Computed values

compound & symmetry & system & functional & remark & result \\
\hline
surface reaction Al(CH$_3$)F_ads → Al(CH$_3$)_ads + F_ads on single-crystal Mo(110) & - & - & r²SCAN+rVV10//rev-vdW-DF2 & the same calculation in rev-vdW-DF2 missed its lab check & activation barrier relative to the adsorbed reactant 0.45 eV \\
bare (100) face of TiN vs. amorphous Al$_2$O$_3$ with 7.2 OH per nm² & - & initial uptake of tetrakis(dimethylamido)molybdenum after the inhibitor aniline (100 Pa; a full layer wherever it stays), precursor supplied at 10 Pa & transition-state theory on optB88-vdW//r²SCAN+rVV10 (no better than guessing on published processes) & r2SCAN+rVV10 missed its lab check on sticking probabilities; first steps on ideal surfaces, not a film's selectivity; one patch of a glass that a learned potential made; the slab has a lower form; this approach missed its lab check on selectivity; uptake on TiN(100) is rough & log10 of the uptake rate on TiN(100) over that on Al$_2$O$_3$ at 150 °C -52.1 \\
WZ GaN(0001) between (0001)-oriented rhenium plates with no voltage across them & - & 8 cation planes thick, hcp Re strained to fit the film, abrupt single-domain model & LDA on r²SCAN+rVV10 geometries & the same calculation in HSE06 missed its lab check; a band edge may be pinned at the Fermi level; in GaN, electron barriers came out too high and hole barriers too low & electron Schottky barrier height with polarization pointing away from the interface 0.15 eV; electron Schottky barrier height with polarization pointing toward the interface 1.03 eV; E$_F$ − E$_V$ at the interface that the polarisation points away from 1.79 eV; φ$_{Bp}$ at the interface where P points from the film into the electrode 0.92 eV \\
Chevrel phase LuMo$_6$S$_8$ & - & r2SCAN lattice parameters and atomic positions & r²SCAN & - & areal ballistic conductance for transport normal to the (0001) plane 0.253 ×10¹⁵ S/m²; areal ballistic conductance for transport normal to the (10$\bar{1}$0) plane 0.0931 ×10¹⁵ S/m²; areal ballistic conductance for transport normal to the (11$\bar{2}$0) plane 0.0931 ×10¹⁵ S/m²; areal ballistic conductance for transport normal to the (10$\bar{1}$1) plane 0.166 ×10¹⁵ S/m² \\
LaAlO$_3$ crystallized in a perovskite lattice & - & (001)-oriented film under 0% biaxial strain, space group P$\bar{1}$ & PBEsol & not checked against measurements; its symmetry isn't settled & minimum Γ-point optical phonon wavenumber (20-atom cell, without LO/TO splitting) 28 1/cm; maximum zone-center optical frequency ω$_{max}$ for the 20-atom cell excluding LO-TO splitting 753 1/cm \\
Si(OH)$_3$(OBF(OH)) → P(O)(OH)$_2$(OBF(OH)) step in water (consuming H$_3$PO$_4$ and releasing Si(OH)$_4$) & - & in pure water, 1 M undissociated molecules, continuum solvation only & LC-ωPBE-D3(BJ)/SMD//B3LYP-D4 & checked against only a few measurements & Gibbs free energy of reaction at 25 °C 8.1 kJ/mol \\
trimolybdenum silicide (Mo$_3$Si) & Pm$\bar{3}$n & Mo-rich by 0.2 at.% & RPBE + transition-state theory with r²SCAN vibrations & the same calculation in r2SCAN missed its lab check on diffusion in compounds; a lower path may exist & activation energy for net-transport (not tracer) diffusion of Si at 300 °C 5.12 eV; lg D of Si at 100 °C, mass-transport diffusivity rather than tracer diffusivity, D in cm² s⁻¹ -72.1; lg D of Si at 300 °C, mass-transport diffusivity rather than tracer diffusivity, D in cm² s⁻¹ -48.0; lg D of Si at 400 °C, mass-transport diffusivity rather than tracer diffusivity, D in cm² s⁻¹ -41.3 \\
hydroxylated α-Al$_2$O$_3$(0001) with 15.3 × 10¹⁴ bridging OH cm⁻² and 2.9 × 10¹⁴ adsorbed HCl cm⁻² & - & 1.37 nm² surface cell & HSE06//r²SCAN+rVV10 & - & E$_{vac}$(modified) − E$_{vac}$(unmodified), each relative to the potential deep in the slab 2.70 eV \\
the second intermediate in the aqueous cleavage of the Si-N bond of Si(OH)2F-NHSiH3 (a cluster model of silicon nitride) by H3PO4 & - & 3 further explicit waters, etchant at 1 mol/L, associative path; at this point: adduct & ωB97M-V/SMD//B3LYP-D4 & - & Wiberg bond index of the Si–N bond to the leaving group 0.44; intrinsic atomic orbital (IAO) charge on the Si center 1.91 e; IAO charge on the leaving N -0.94 e \\
added Al atom in a-TiN & - & starting positions at the largest voids, after relaxation, mean over sites & PBEsol on r²SCAN geometries & the same calculation in r2SCAN missed its lab check; a learned potential made the glass; the glass settled further at some sites; other atoms move most in some hops; some hops don't start from their lowest state; single hops understate the barrier to diffusion & minimum single-hop barrier 1.54 eV; solution energy at the saddle point of the lowest-barrier hop, relative to bulk Al 1.80 eV \\
SiF$_4$ on Si(100)(2×1) with a single OH and a single H on each dimer, the OH groups aligned on one side of the row & - & molecular adsorption, coverage 0.85 nm⁻² & RPBE-D3//r²SCAN+rVV10 & not checked against measurements & adsorbate binding energy E$_b$ (more negative = stronger binding) -0.25 eV \\
H added to a threefold-coordinated Si atom (bonded to three C) near the 4H-SiC(1$\bar{1}$00)–SiO$_2$ interface & - & 0.4 Å into the 4H-SiC from interface 2 & r²SCAN & one site in one model; a nearby site is lower; a lower state of another sort isn't counted; a lower structure may be missing; the same calculation in HSE06 missed its lab check & binding energy with respect to atomic H (positive = exothermic binding), q = 0 → 0 3.80 eV \\